amorphous InGaZnO4, In atom (bonded to 5 O; 3.53 Å from the defect) at an O vacancy holding two H (charge 0; as two H on metals; the missing O was bonded to 2 In and 1 Zn; nearest metals In at 2.0 Å, In at 2.4 Å, Zn at 3.2 Å, Ga at 3.3 Å and Ga at 3.6 Å)
functional: DFT (r2SCAN)
remark: such values missed their lab check, which had only other elements; a learned potential made the glass
¹¹⁵In C_Q: 242 MHz
EFG tensor asymmetry: 0.63